CuGaS$_{2}$ (101) with a RbGeI$_{3}$ (110) overlayer | r2SCAN+rVV10 with HSE06 band edges | E$_{v}$(RbGeI$_{3}$) - E$_{v}$(CuGaS$_{2}$) 0.206 eV | E$_{c}$(RbGeI$_{3}$) - E$_{c}$(CuGaS$_{2}$) -1.62 eV
Fm-3m MnS(100) on R-3c Al2O3(11-23) | r2SCAN+rVV10 with HSE06 band edges | E$_{v}$(MnS) - E$_{v}$(Al$_{2}$O$_{3}$) 3.18 eV | E$_{c}$(MnS) - E$_{c}$(Al$_{2}$O$_{3}$) -2.19 eV
BAs (110) with an Ag$_{3}$PS$_{4}$ (100) overlayer, fit 2 | r2SCAN+rVV10 with HSE06 band edges | E$_{v}$(Ag$_{3}$PS$_{4}$) - E$_{v}$(BAs) -1.06 eV | E$_{c}$(Ag$_{3}$PS$_{4}$) - E$_{c}$(BAs) -0.522 eV
Pnma GeSe(100) on R3m ZrCl2(0001) | r2SCAN+rVV10 with HSE06 band edges | E$_{v}$(GeSe) - E$_{v}$(ZrCl$_{2}$) -0.420 eV | E$_{c}$(GeSe) - E$_{c}$(ZrCl$_{2}$) -0.456 eV
HfO$_{2}$ (010) [Pbca] with a GeSe (001) overlayer | r2SCAN+rVV10 with HSE06 band edges | E$_{v}$(GeSe) - E$_{v}$(HfO$_{2}$) 3.84 eV | E$_{c}$(GeSe) - E$_{c}$(HfO$_{2}$) -0.843 eV
Ag₂BaSnSe₄(010)/GeSb₂Te₄(0001) heterojunction | r2SCAN+rVV10 with HSE06 band edges | E$_{v}$(Ag$_{2}$BaSnSe$_{4}$) - E$_{v}$(GeSb$_{2}$Te$_{4}$) -0.155 eV | E$_{c}$(Ag$_{2}$BaSnSe$_{4}$) - E$_{c}$(GeSb$_{2}$Te$_{4}$) 0.490 eV
Ba$_{3}$Nb$_{2}$O$_{8}$ (01-12) with an InP (110) overlayer | r2SCAN+rVV10 with HSE06 band edges | E$_{v}$(InP) - E$_{v}$(Ba$_{3}$Nb$_{2}$O$_{8}$) 2.96 eV | E$_{c}$(InP) - E$_{c}$(Ba$_{3}$Nb$_{2}$O$_{8}$) -1.85 eV
Te$_{2}$O$_{5}$ (001) with a tetragonal ZrO$_{2}$ (100) overlayer | r2SCAN+rVV10 with HSE06 band edges | E$_{v}$(ZrO$_{2}$) - E$_{v}$(Te$_{2}$O$_{5}$) 0.566 eV | E$_{c}$(ZrO$_{2}$) - E$_{c}$(Te$_{2}$O$_{5}$) 2.92 eV
BiNbO$_{4}$ (010) with a Sr$_{3}$V$_{2}$O$_{8}$ (0001) overlayer | r2SCAN+rVV10 with HSE06 band edges | E$_{v}$(Sr$_{3}$V$_{2}$O$_{8}$) - E$_{v}$(BiNbO$_{4}$) 0.0201 eV | E$_{c}$(Sr$_{3}$V$_{2}$O$_{8}$) - E$_{c}$(BiNbO$_{4}$) 1.11 eV
CaP (10-10) with a ZnSe (110) overlayer | r2SCAN+rVV10 with HSE06 band edges | E$_{v}$(ZnSe) - E$_{v}$(CaP) -1.69 eV | E$_{c}$(ZnSe) - E$_{c}$(CaP) -0.371 eV
P4/nmm NdSF(001) on P63/mmc MoSe2(0001) | r2SCAN+rVV10 with HSE06 band edges (remark: 4f levels left out) | E$_{v}$(NdSF) - E$_{v}$(MoSe$_{2}$) -1.48 eV | E$_{c}$(NdSF) - E$_{c}$(MoSe$_{2}$) -0.830 eV
GaSb (110) with a NaCl (110) overlayer, fit 2 | r2SCAN+rVV10 with HSE06 band edges | E$_{v}$(NaCl) - E$_{v}$(GaSb) -3.96 eV | E$_{c}$(NaCl) - E$_{c}$(GaSb) 2.12 eV
ThS$_{2}$ (100) with a SrTiO$_{3}$ (100) overlayer | r2SCAN+rVV10 with HSE06 band edges | E$_{v}$(SrTiO$_{3}$) - E$_{v}$(ThS$_{2}$) -1.86 eV | E$_{c}$(SrTiO$_{3}$) - E$_{c}$(ThS$_{2}$) -0.176 eV
CdCN$_{2}$ (01-12) with a cubic ZnS (100) overlayer | r2SCAN+rVV10 with HSE06 band edges | E$_{v}$(ZnS) - E$_{v}$(CdCN$_{2}$) 0.265 eV | E$_{c}$(ZnS) - E$_{c}$(CdCN$_{2}$) 0.0715 eV
SrTiO$_{3}$ (100) with a CsH (100) overlayer | r2SCAN+rVV10 with HSE06 band edges | E$_{v}$(CsH) - E$_{v}$(SrTiO$_{3}$) 2.31 eV | E$_{c}$(CsH) - E$_{c}$(SrTiO$_{3}$) 2.20 eV
Te$_{2}$O$_{5}$ (100) with a BaMg$_{2}$As$_{2}$ (0001) overlayer | r2SCAN+rVV10 with HSE06 band edges | E$_{v}$(BaMg$_{2}$As$_{2}$) - E$_{v}$(Te$_{2}$O$_{5}$) 2.44 eV | E$_{c}$(BaMg$_{2}$As$_{2}$) - E$_{c}$(Te$_{2}$O$_{5}$) 0.679 eV
F-43m CdS(110) on P63/mmc InGaO3(11-20) | r2SCAN+rVV10 with HSE06 band edges | E$_{v}$(CdS) - E$_{v}$(InGaO$_{3}$) 1.60 eV | E$_{c}$(CdS) - E$_{c}$(InGaO$_{3}$) 0.414 eV
monoclinic Al$_{2}$O$_{3}$ (100) with a cubic CdS (100) overlayer | r2SCAN+rVV10 with HSE06 band edges | E$_{v}$(CdS) - E$_{v}$(Al$_{2}$O$_{3}$) 2.20 eV | E$_{c}$(CdS) - E$_{c}$(Al$_{2}$O$_{3}$) -2.33 eV
GeSb$_{2}$Te$_{4}$ (0001) with a Sr$_{3}$P$_{4}$ (010) overlayer | r2SCAN+rVV10 with HSE06 band edges | E$_{v}$(Sr$_{3}$P$_{4}$) - E$_{v}$(GeSb$_{2}$Te$_{4}$) -0.258 eV | E$_{c}$(Sr$_{3}$P$_{4}$) - E$_{c}$(GeSb$_{2}$Te$_{4}$) 1.02 eV
R-3m MgCN2(01-12) on P63/mmc WSe2(0001) | r2SCAN+rVV10 with HSE06 band edges | E$_{v}$(MgCN$_{2}$) - E$_{v}$(WSe$_{2}$) -1.05 eV | E$_{c}$(MgCN$_{2}$) - E$_{c}$(WSe$_{2}$) 2.56 eV
R-3m KPrO2(0001) on P63/mmc GaS(0001) | r2SCAN+rVV10 with HSE06 band edges (remark: 4f levels left out) | E$_{v}$(KPrO$_{2}$) - E$_{v}$(GaS) 1.37 eV | E$_{c}$(KPrO$_{2}$) - E$_{c}$(GaS) 4.12 eV
Si (110) with a BaO$_{2}$ (001) overlayer, fit 4 | r2SCAN+rVV10 with HSE06 band edges | E$_{v}$(BaO$_{2}$) - E$_{v}$(Si) -0.478 eV | E$_{c}$(BaO$_{2}$) - E$_{c}$(Si) 2.26 eV
Ga$_{2}$AsP (112) [zincblende (110)] with a K$_{2}$Se (110) overlayer, fit 4 | r2SCAN+rVV10 with HSE06 band edges | E$_{v}$(K$_{2}$Se) - E$_{v}$(Ga$_{2}$AsP) -1.14 eV | E$_{c}$(K$_{2}$Se) - E$_{c}$(Ga$_{2}$AsP) 0.0586 eV
GaSe (0001) [P6$_{3}$/mmc] with a CaF$_{2}$ (111) overlayer, fit 2 | r2SCAN+rVV10 with HSE06 band edges | E$_{v}$(CaF$_{2}$) - E$_{v}$(GaSe) -4.26 eV | E$_{c}$(CaF$_{2}$) - E$_{c}$(GaSe) 3.44 eV
cubic CdS (110) with a PrScO$_{3}$ (001) overlayer | r2SCAN+rVV10 with HSE06 band edges (remark: 4f levels left out) | E$_{v}$(PrScO$_{3}$) - E$_{v}$(CdS) -0.841 eV | E$_{c}$(PrScO$_{3}$) - E$_{c}$(CdS) 3.11 eV
Fm-3m GeTe(100) on P2/c MgWO4(010) | r2SCAN+rVV10 with HSE06 band edges | E$_{v}$(GeTe) - E$_{v}$(MgWO$_{4}$) 3.53 eV | E$_{c}$(GeTe) - E$_{c}$(MgWO$_{4}$) -1.01 eV
NaN$_{3}$ (01-12) with a Ta$_{3}$N$_{5}$ (110) overlayer | r2SCAN+rVV10 with HSE06 band edges | E$_{v}$(Ta$_{3}$N$_{5}$) - E$_{v}$(NaN$_{3}$) 1.74 eV | E$_{c}$(Ta$_{3}$N$_{5}$) - E$_{c}$(NaN$_{3}$) -1.26 eV
Li$_{2}$Te (111) with an InSe (0001) [P-6m2] overlayer | r2SCAN+rVV10 with HSE06 band edges | E$_{v}$(InSe) - E$_{v}$(Li$_{2}$Te) -0.924 eV | E$_{c}$(InSe) - E$_{c}$(Li$_{2}$Te) -2.74 eV
tetragonal BaTiO$_{3}$ (110) with a KCuO$_{2}$ (110) overlayer | r2SCAN+rVV10 with HSE06 band edges | E$_{v}$(KCuO$_{2}$) - E$_{v}$(BaTiO$_{3}$) 0.0353 eV | E$_{c}$(KCuO$_{2}$) - E$_{c}$(BaTiO$_{3}$) -0.306 eV
BaTe (100) with an IrF$_{3}$ (10-14) overlayer, fit 2 | r2SCAN+rVV10 with HSE06 band edges | E$_{v}$(IrF$_{3}$) - E$_{v}$(BaTe) -0.339 eV | E$_{c}$(IrF$_{3}$) - E$_{c}$(BaTe) 0.847 eV
P42/mnm TiO2(100) on P3221 SiO2(01-11) | r2SCAN+rVV10 with HSE06 band edges | E$_{v}$(TiO$_{2}$) - E$_{v}$(SiO$_{2}$) 1.14 eV | E$_{c}$(TiO$_{2}$) - E$_{c}$(SiO$_{2}$) -3.35 eV
MgAl$_{2}$O$_{4}$ (100) with an IrP$_{3}$ (100) overlayer | r2SCAN+rVV10 with HSE06 band edges | E$_{v}$(IrP$_{3}$) - E$_{v}$(MgAl$_{2}$O$_{4}$) 4.86 eV | E$_{c}$(IrP$_{3}$) - E$_{c}$(MgAl$_{2}$O$_{4}$) -1.72 eV